First-principles data

At the DFT-PBEsol level, TaSi2C3 (P3m1) (uniaxial [0001] strain of +1.5%) shows a lattice constant a of 3.149 Å, a lattice constant c of 8.167 Å, a density of 6.468 g/cm³, a mean distance to the nearest neighbour of 1.935 Å, a shortest distance from Si to its first shell of neighbours of 1.907 Å and a longest distance from Si to its first shell of neighbours of 1.956 Å.

According to PBE+U, Y2Zn2MnO7 (P-421m) has a lattice constant a of 7.613 Å and a lattice constant c of 5.401 Å.

According to DFT-PBE, Co4HfZrSi4 (Cmmm) has a lattice constant a of 5.282 Å, a lattice constant b of 9.636 Å, a lattice constant c of 5.282 Å, a density of 7.631 g/cm³, a mean distance to the nearest neighbour of 2.370 Å and a shortest distance from Zr to its first shell of neighbours of 2.888 Å.

At the DFT-PBEsol level, Ir3Rh (C2/m) shows a lattice constant a of 8.957 Å, a lattice constant b of 2.702 Å, a lattice constant c of 4.675 Å, a density of 20.25 g/cm³, a mean distance to the nearest neighbour of 2.690 Å and a β of the conventional cell of 99.98 °.